With r2SCAN, we obtain for intergranular diffusion of Bi along the Σ5 (310)[001] symmetrical tilt boundary in fcc Cu (remark: this method missed its lab check) a migration barrier of the pair of substitutional Bi and a vacancy on Cu sites (along [001]) of 1.70 eV and a migration barrier of the pair of substitutional Bi and a vacancy on Cu sites (along [1-30]) of 1.86 eV.